Formula; Symmetry; System; Functional; Remark; Result
Y2AlGe2Si(100) surface; Pnma, No. 62; -; r²SCAN; -; vacuum work function 4.12 eV
CsCuScS3; Cmcm, No. 63; -; r2SCAN+rVV10; -; "shear modulus 23 GPa; Young's modulus (Y) 56 GPa"
spinel Mg2GeO4; -; -; a photodiode's simulation (drift-diffusion, with HSE06's gap and AMSET on r2SCAN's bands); -; "photodiode cut-off frequency 23.95 GHz; product of 3 dB bandwidth and QE 23.95 GHz; saturation photocurrent density 2721.4 A/cm²; QE (λ = 193 nm) 100 %"
CaCu3Zn2; P6/mmm, No. 191; -; r²SCAN; -; net magnetization 0.00 Bohr magnetons per atom
Bi2MgSnO6; P21/c; -; r²SCAN; -; bulk elastic modulus 146 GPa
Li2ZrN2; P-3m1, No. 164; -; HSE; -; mean atomic volume 10.0 Å^3/atom
TbTiO3F; C2/m, No. 12; -; r²SCAN; 4f moments left out; net magnetization 0.00 Bohr magnetons per atom
Cs2PtI4; P4/mmm; -; G0W0 with spin-orbit coupling; -; calculated energy gap 3.07 eV
Nd5ThSb6; C2/m, No. 12; -; r2SCAN+rVV10; 4f moments left out; net magnetization 0.00 Bohr magnetons per atom
LaMoO4; P21/c, No. 14; -; r²SCAN; -; "mass density 4.59 g/cm3; energy relative to competing phases 102 meV atom⁻¹; cohesive energy E_c 6.30 eV atom⁻¹"
TiGeO4; I41md, No. 109; temperature: 300, grain: 20; r²SCAN; -; "lattice thermal conductivity along the most conductive direction at 300 K (BTE, r2SCAN) 7.77 W/(m·K); κ_L (avg., isotopically pure, 300 K, r2SCAN-BTE) 7.51 W/(m·K); four-phonon contribution to the total scattering rate of heat-carrying phonons at 300 K (BTE, r2SCAN) 12.6 %; MFP below which phonons contribute 50% of κ_lat at 300 K (r²SCAN, BTE) 8.1 nm; aa component of the lattice thermal conductivity tensor at 300 K (BTE with r2SCAN force constants) 7.77 W/(m·K); b-axis lattice thermal conductivity at 300 K from the Boltzmann transport equation with r2SCAN 7.77 W/(m·K)"
Cd4ZnS5(11-20) surface; R3m, No. 160; -; r2SCAN+rVV10; -; VBM depth below vacuum 6.28 eV